Calculated properties

formula  symmetry  system  theory  remark  result  experiment
VCoB2(100)  I-4m2  thickness t = 5.9 Å  PET-OMat-S (machine-learned potential)  -  surface energy σ 3.51 J/m2  -
Ga2PAs  R3m  Sn substituting for As (site 2 of 2), 1 in 8  SevenNet-0 (machine-learned potential)  -  ΔE_sub 1.08 eV  -
AgCuI2(11-20)  P3m1  thickness t = 6.5 Å  GGA-PBEsol  -  mean NN distance 2.582 Å; film thickness (nucleus to nucleus) 4.869 Å; minimum nearest-neighbour distance 2.522 Å  -
BaAg4Sb2  R-3m  neutral vacant Ag site (7-fold site), 28-atom supercell  GGA-PBEsol  -  density of states within about 0.4 eV of the Fermi energy 0.209 states/eV per atom  -
As2Se2S  -  2D form  MACE-MPA-0 (machine-learned potential)  -  mixing energy relative to isostructural As2Se3 and As2S3 sheets 1.815 meV/atom  -
Ga5AlN6  P31m  -  MACE-MPA-0 (machine-learned potential)  -  V/N 11.5 Å^3/atom  -
ordered Si1.5Ge0.5C  Pmm2  neutral vacant C site (site 1 of 3), 24-atom supercell  WC  -  density of states within about 0.4 eV of the Fermi energy 0.177 states/eV per atom  -
Sn4S5TeSe2  Pm  -  PET-OMAD-S (machine-learned potential)  doubtful: it includes the strain energy of another functional's geometry  E_form -0.35 eV atom⁻¹  -
ordered Sc0.8In0.2N(110)  I4/mmm  thickness t = 4.5 Å  r2SCAN meta-GGA  -  mean NN distance 2.146 Å; film thickness (nucleus to nucleus) 2.388 Å; minimum nearest-neighbour distance 2.115 Å  -
NbWMo2Se8  Pmm2  -  r2SCAN+D3(BJ)  -  lattice parameter a 3.343 Å; unit cell dimension b 12.90 Å; unit cell dimension c 5.788 Å  -
Ta3N5  Cmcm  (001) surface, 10.2 Å film  HSE06@PBE  -  computed band gap Eg 2.39 eV  -
MgY  P-6m2  neutral C interstitial defect, supercell size: 24 atoms, chemical potential limit: Mg-rich  GGA-PBEsol  doubtful: the cells may differ in a second way, such as a distortion that only some of them made, so their differences needn't come from the stated change  formation enthalpy -0.54 eV  -
AsSbSeTe2  R3m  2D form, 3 ML  HSE06@PBE  doubtful  ionization potential (IP) 4.76 eV  -
Ru3Co(001)  C2/m  thickness t = 13.7 Å  r2SCAN meta-GGA  doubtful: it includes the strain energy of another functional's geometry  surface energy σ 2.75 J/m2  -
ordered Zr0.5Ti0.5O2(100)  P21  thickness t = 14.5 Å  GGA-PBE  doubtful: it includes the strain energy of another functional's geometry  surface energy σ 1.25 J/m2  -
Fe2CoPt(010)  Immm  thickness t = 4.3 Å  DFT-LDA  -  workfunction 5.37 eV  -
ordered Mg0.5Zn0.5O  P3m1  -  GGA-PBE  -  lattice parameter a 3.298 Å; unit cell dimension c 10.44 Å; ρ_calc 4.112 g cm⁻³; mean NN distance 1.996 Å; minimum nearest-neighbour distance 1.983 Å  -
sinoite (Si2N2O)  -  neutral Li interstitial defect, 30-atom host supercell, chemical potentials taken from the elemental phases  BLYP+D3(BJ)  doubtful: it includes the strain energy of another functional's geometry  formation enthalpy 1.42 eV  -
C49 TiSi2(100)  -  thickness t = 3.5 Å  GGA-PBE  -  workfunction 4.40 eV  TiSi2 (Fddd): work function 4 eV (approximate mid-value of reported values)
β-Sn3N4  P63/m  (0001) surface, 3.5 Å film  DFT-LDA  -  electron affinity 5.27 eV  -
Cs2CoS2  Ibam  -  GGA-PBE  -  maximum site-projected spin moment 2.173 μ_B  -
ordered Mg0.5Zn0.5Se(11-20)  P3m1  thickness t = 6.2 Å  revPBE+D3  -  ionization potential (IP) 5.85 eV  -
AgNiIn(100)  I4mm  thickness t = 6.3 Å  RPBE  -  density of states within about 0.2 eV of the Fermi energy 0.693 states/eV per atom  -
In2GeSiO7  Cm  substitutional N on the O site (site 1 of 5), 1/21 substitution  r2SCAN meta-GGA  -  total magnetization of the cell 1.002 μ_B  -